Calculated properties

Br3 Ca1 Sb1 Sr2 [P4/mmm]; r2SCAN meta-GGA; cell length a 6.393 Å; c-axis length 6.216 Å
Al1 Mg6 Zn1 [C2/m], Li-on-Zn substitution, 1 of 4 replaced; PET-MAD-S 1.6 (machine-learned potential); substitutional energy -0.15 eV
(100) Ba2 In1 Mg6 surface [C2/m], slab thickness = 5.3 Å; r2SCAN meta-GGA; density of states N(E) averaged over approximately EF ± 0.2 eV 0.804 states/eV per atom
Cu5 U1 [F-43m], neutral Cu-on-U antisite, supercell of 24 atoms; DFT (PBEsol); average outward movement of the atoms coordinating the defect site -0.064 Å; maximum host-atom displacement 0.070 Å
Cd1 Hg2 Se5 Zn2 [Imm2]; HSE06 hybrid DFT; computed minimum vertical band gap 0.818 eV
Zr2NbTe6 [C2/m], sheet, 1 layer; HSE06+D3(BJ); computed band gap 0.00 eV
Cu1 In1 S4 Sb1 [Imma]; PET-OMat-S (machine-learned potential); Voigt–Reuss–Hill shear modulus 25.35 GPa; Young's modulus (Voigt–Reuss–Hill average) 67.50 GPa; highest Γ-point phonon frequency of the simulation cell 313.8 cm⁻¹; ν (Hill average) 0.331; polycrystalline longitudinal elastic wave velocity vl 4.637 km s⁻¹; transverse sound velocity vt of the polycrystalline aggregate 2.330 km s⁻¹
(10-10) Au2 In3 Pt1 Y3 surface [P-62m], slab thickness = 6.6 Å; DFT-LDA (remark: doubtful); density of states N(E) averaged over approximately EF ± 0.2 eV 1.102 states/eV per atom
(100) Ce2 H1 Li1 O3 surface [Immm], slab thickness = 8.6 Å; DFT (PBEsol); E_surf 1.17 J/m^2
(11-20) La1 P1 S1 Y1 surface [R3m], slab thickness = 8.1 Å; r2SCAN+D3(BJ)+SOC; density of states N(E) averaged over approximately EF ± 0.2 eV 0.458 states/eV per atom
(11-20) Au1 Bi1 In1 Ni3 surface [P3m1], slab thickness = 8.8 Å; r2SCAN meta-GGA; E_surf 0.74 J/m^2
Co1 Pt2 W1 [Cmcm]; MACE-MPA-0 (machine-learned potential); transverse sound velocity vt of the polycrystalline aggregate 2.573 km s⁻¹; Debye temperature from elastic wave velocities 353.5 K